Calculated properties

rhombohedral LiNaNb<sub>2</sub>O<sub>6</sub> [R3, #146], neutral Na<sub>Li</sub> center, vs. pure elements, 40 atoms/cell by MACE-MPA-0 (machine-learned potential) → formation enthalpy 0.30 eV